{"compound": "ScBiO4", "space_group": "Cmmm", "system": "-0.5% biaxial strain in the (010) plane", "method": "MN12-SX", "calculated energy gap [eV]": 2.27}
{"compound": "AlGaHf2In2Ti2", "space_group": "Pmm2", "method": "DFT-PBEsol", "calculated energy gap [eV]": 0.00}
{"compound": "Sb2Al3PAs4", "space_group": "Imm2", "method": "LAK", "calculated energy gap [eV]": 0.00}
{"compound": "Ag3AuBa2Ge4", "space_group": "P-4m2", "method": "rev-vdW-DF2", "calculated energy gap [eV]": 0.00}
{"compound": "Cu2LiMg3", "space_group": "P4/mmm", "method": "WC", "calculated energy gap [eV]": 0.00}
{"compound": "Cd2Hg2MgTe5", "space_group": "I-4m2", "system": "ε = +2% along [001], all other strain components zero", "method": "DFT-HSE06", "calculated energy gap [eV]": 0.92}
{"compound": "CdMnPdTi", "space_group": "Pmmm", "system": "(010) in-plane biaxial strain of -0.75%", "method": "DFT-PBEsol", "remark": "doubtful", "calculated energy gap [eV]": 0.00}
{"compound": "AlAs3Ga3P", "space_group": "Pmm2", "system": "+3% strain applied along the [100] axis", "method": "PBEsol+D3(BJ)", "calculated energy gap [eV]": 0.93}
{"compound": "GaRu2U2", "space_group": "P4/mbm", "method": "DFT (LDA)", "calculated energy gap [eV]": 0.00}
{"compound": "Ni2ScTi", "space_group": "P4/mmm", "method": "DFT-HSE06", "calculated energy gap [eV]": 0.00}
{"compound": "ScGa2AlN4", "space_group": "Pm", "system": "+6.75% shear strain between [100] and [010]", "method": "r²SCAN0", "calculated energy gap [eV]": 4.83}
{"compound": "Al4InNP4", "space_group": "R3m", "method": "mTASK", "calculated energy gap [eV]": 1.11}